{"compound": "AuO2Sc", "space_group": "R-3m", "method": "SevenNet-l3i5+D3(BJ) (machine-learned potential)", "Voigt–Reuss–Hill shear modulus [GPa]": 34.03, "Hill Young's modulus EH [GPa]": 94.34, "elastic stiffness constant C11 [GPa]": 176.7, "elastic stiffness constant C12 [GPa]": 79.92, "elastic stiffness constant C13 [GPa]": 121.5, "elastic stiffness constant C33 [GPa]": 332.8}
{"compound": "CoRh", "space_group": "R-3m", "method": "WC", "DOS within ~0.2 eV of EF [states/eV per atom]": 1.570, "average Fermi velocity [10⁵ m/s]": 3.521, "spin polarization around the Fermi energy [%]": -12.45, "largest single-site spin moment (m_max) [μ_B]": 1.693}
{"compound": "BeCd3Mg2Te6", "space_group": "P3m1", "method": "PBEsol", "electron effective mass [m0]": 0.11}
{"compound": "CoGdPbSi2", "space_group": "Aem2", "system": "at 2.5 GPa", "method": "HSE06", "DOS within ~0.2 eV of EF [states/eV per atom]": 0.288, "spin polarization around the Fermi energy [%]": 1.42, "largest single-site spin moment (m_max) [μ_B]": 7.086}
{"compound": "C6H4S4", "space_group": "P-1", "method": "r2SCAN+D3(BJ)", "remark": "doubtful", "electron effective mass [m0]": 2.90}
{"compound": "AlCoRuW", "space_group": "Pmmm", "method": "HSE06", "remark": "without LO-TO splitting", "highest optical phonon frequency at Γ [1/cm]": 348}
{"compound": "C4CuN6", "space_group": "P4_2/mnm", "system": "fixed MnC4N6 cell", "method": "PBEsol", "remark": "doubtful", "electron effective mass [m0]": 8.34}
{"compound": "C6H16O14", "space_group": "P-1", "system": "-1.5% isotropic strain within the (001) plane", "method": "rVV10", "electron effective mass [m0]": 0.67}
{"compound": "Al2Ge4La2Sr", "space_group": "P-1", "system": "P-1 ordering", "method": "HSE06", "remark": "doubtful: it includes the strain energy of another functional's geometry", "energy relative to the Cm ordering [meV per atom]": -6.082}
{"compound": "AlB2InP4", "space_group": "I-42m", "method": "HSE06", "calculated minimum direct band gap [eV]": 1.315, "hole effective mass (harmonic mean over directions) [m0]": 0.289}
{"compound": "Au2Se3Si", "space_group": "Cmc2_1", "method": "B1WC", "calculated minimum direct band gap [eV]": 2.380}
{"compound": "Mo2V7", "space_group": "C2/m", "method": "MS0", "DOS within ~0.2 eV of EF [states/eV per atom]": 1.381}
{"compound": "Ag6HfMg3Ti2", "space_group": "Cmmm", "method": "r2SCAN", "net spin moment [μB/atom]": 0.3}
{"compound": "AsIn7P2Sb4", "space_group": "R3m", "method": "PET-MAD-S 1.6 (machine-learned potential)", "Voigt–Reuss–Hill shear modulus [GPa]": 22.10, "Hill Young's modulus EH [GPa]": 57.68, "elastic stiffness constant C11 [GPa]": 82.29, "elastic stiffness constant C12 [GPa]": 33.11, "elastic stiffness constant C13 [GPa]": 30.02, "elastic stiffness constant C33 [GPa]": 93.41}
{"compound": "LaNiO2", "space_group": "R-3m", "method": "PBEsol", "remark": "doubtful", "DOS within ~0.2 eV of EF [states/eV per atom]": 1.115, "spin polarization around the Fermi energy [%]": -100}
{"compound": "Ge2Pd4Si2W2Zr", "space_group": "Immm", "method": "r2SCAN", "atomic volume [Å3/atom]": 15}